compound  symmetry  functional  spin Hall conductivity in HSE06 [ħ/e S/cm]  spin Hall conductivity in HSE06 with the spin along its own flow [ħ/e S/cm]
Be1 Cd2 In1 Li1 Mg1 S6  P2/m  HSE06, intrinsic part, bands filled at 300 K  0  1